Computed values

Formula & Symmetry & System & lab value & Method & Remark & Surface energy σ [J/m^2] \\
\hline
AgCuNiSn(100) slab & #31 & 8.9 Å thin film & - & GGA-PBE & - & 0.8 \\
Ti₂Cu(100) slab & #139 & 4.3 Å thin film & - & vdW-DF-C09 & doubtful: it includes the strain energy of another functional's geometry & 2.7 \\
Al₂Ru(111) slab & #225 & 13.3 Å thin film & - & GGA-PBE & doubtful: it includes the strain energy of another functional's geometry & 1.3 \\
Ta₃Ge₄Si₂(001) slab & #5 & 6.7 Å thin film & - & r2SCAN meta-GGA & doubtful: it includes the strain energy of another functional's geometry & 2.2 \\
PtNiGeSi(010) slab & #31 & 10.8 Å thin film & - & WC & doubtful: it includes the strain energy of another functional's geometry & 1.7 \\
TaVP2 & Imm2 & (010) surface, 9.9 Å film & - & optB86b-vdW & doubtful: it includes the strain energy of another functional's geometry & 3.0 \\
PtPd₂Hg(010) slab & #12 & 8.7 Å thin film & - & MACE-MPA-0 (machine-learned potential) & - & 1.3 \\
Fe3Ni2 & C2/m & (001) surface, 16.5 Å film & - & r2SCAN+rVV10 & doubtful: it includes the strain energy of another functional's geometry & 2.8 \\
AgIn & C2/m & (100) surface, 9.6 Å film & - & optB88-vdW & doubtful: it includes the strain energy of another functional's geometry & 0.5 \\
Ti₄Al₂CN(101̄0) slab & #164 & 10.4 Å thin film & - & SevenNet-l3i5 (machine-learned potential) & - & 2.0 \\
Sc₂InN₃(001) slab & #71 & 14.4 Å thin film & - & GGA-PBEsol & - & 2.8 \\
cesium lead bromide(100) slab & #140 & 16.6 Å thin film & - & PET-OMat-S (machine-learned potential) & - & 0.1 \\
MnAl & P4/mmm & (110) surface, 11.6 Å film & - & PET-OMat-S (machine-learned potential) & - & 1.8 \\
gallium(III) telluride(010) slab & #9 & 14.2 Å thin film & - & PET-OMAD-S (machine-learned potential) & - & 0.4 \\
rutile vanadium dioxide(001) slab & - & 5.6 Å thin film & - & DFT-LDA & - & 1.7 \\
Si₃C(112̄0) slab & #160 & 13.2 Å thin film & - & r2SCAN meta-GGA & - & 0.9 \\
Hf3Ge2 & P4/mbm & (100) surface, 10.6 Å film & - & r2SCAN meta-GGA & doubtful: it includes the strain energy of another functional's geometry & 2.3 \\
gallium arsenide(110) slab & - & 14.1 Å thin film & surface energy 0.86 J/m² (zinc-blende, (110) face) & PW91 & doubtful: it includes the strain energy of another functional's geometry & 0.6 \\
NiCuAl₂(110) slab & #123 & 4.1 Å thin film & - & MACE-MPA-0 (machine-learned potential) & - & 1.3 \\
CdSnP2 & P3m1 & (11-20) surface, 6.2 Å film & - & GGA-PBEsol & - & 0.6 \\
body-centered cubic vanadium(311) slab & - & 6.8 Å thin film & V (bcc, Im-3m): mean surface energy 2.5 J/m² & PET-OMat-S (machine-learned potential) & - & 2.6 \\
aluminum(110) slab & - & 5.7 Å thin film & Al (Fm-3m): mean surface energy 0.98 J/m² (solid-vapor surface) & SevenNet-0 (machine-learned potential) & - & 0.7 \\
beta-mercury sulfide(110) slab & #216 & 16.6 Å thin film & - & SevenNet-0 (machine-learned potential) & - & 0.1 \\
Pt₂AuAg(010) slab & #12 & 7.0 Å thin film & - & GGA-PBEsol & - & 1.8 \\
Ti3Pd5 & P4/mmm & (110) surface, 7.0 Å film & - & r2SCAN meta-GGA & doubtful: it includes the strain energy of another functional's geometry & 1.6 \\
ordered Sc₀.₅Ga₀.₅N(001) slab & #227 & 4.4 Å thin film & - & PET-OMAD-S (machine-learned potential) & - & 1.0 \\
MgCd₂S₂Se(112̄0) slab & #156 & 8.4 Å thin film & - & PBEsol+D3 & doubtful: it includes the strain energy of another functional's geometry & 0.6 \\
LaSbTe(100) slab & #129 & 10.9 Å thin film & - & PET-MAD-S 1.6 (machine-learned potential) & - & 0.9 \\
BaSrHf₂O₆(100) slab & #121 & 11.6 Å thin film & - & SevenNet-0 (machine-learned potential) & - & 1.2 \\
Na₂CuInP₂(001) slab & #115 & 21.3 Å thin film & - & MS2 & doubtful: it includes the strain energy of another functional's geometry & 0.3 \\
rocksalt scandium nitride(001) slab & #225 & 8.9 Å thin film & - & PW91 & doubtful: it includes the strain energy of another functional's geometry & 1.2 \\
AuAlSn2 & P-3m1 & (11-20) surface, 9.0 Å film & - & GGA-PBEsol & - & 0.6 \\